TaN(001)/a-HfO2/TaN(001) MIM structure with 4.8 added oxygen atoms per nm², O atom (bonded to 3 Hf at 2.09 to 2.15 Å; 4.3 Å into the amorphous HfO2 from the electrode's outer plane) in a stack | PBEsol ΔSCF on r2SCAN geometries (remark: atoms' shifts narrowly missed their lab check; one small model of the interface; the stack has a lower, rebuilt form; the shift's zero is unsure by a few tenths of an eV) | O 1s binding energy shift relative to the average in amorphous HfO2 at 3 to 5.5 Å from the metal: -0.26 eV | initial-state term of ΔEB(O 1s) relative to the mean EB at 3–5.5 Å from the metal in the a-HfO2: -0.23 eV | final-state (relaxation) component of the O 1s chemical shift referenced to the mean peak position in amorphous HfO2 at 3 to 5.5 Å from the metal: -0.03 eV
formation of SiF3Cl and SiH3(NH2) from HCl and SiF3(NHSiH3) in aqueous solution, undissociated molecules at 1 mol/L in pure water, no explicit solvent | ωB97M-V/C-PCM//B3LYP-D4 (remark: checked against only a few measurements) | ΔrG(25 °C): 1.1 kJ/mol
the gas-phase reaction Si(CH3)3(N(CH3)2) + HOSiH2OSiH2OH → Si(CH3)3(OSiH2OSiH2OH) + HN(CH3)2, path: proton relay through the neighboring OH; second reactant: a molecular model of a pair of neighbouring silanols; surface modeled: silica | ωB97M-V on a saddle from the learned potential OrbMol-v2 (remark: not checked against measurements; DFT didn't confirm this saddle; the direct proton transfer may be lower) | relative electronic energy ΔE of the singlet TS (separated reactants as zero): 21.0 kJ/mol
O interstitial near the interfaces of HfO2 on SiO2 on Si(001), 6.5 Å into the Si from interface 1, the upper (001) face of Si against SiO2, bonded to 2 Si at charge 0, Fermi level at the VBM of Si, against O2 molecules | DFT-r2SCAN (remark: one site in one model; not converged with the cell's size; not checked against measurements) | defect formation energy in charge state 0: -2.94 eV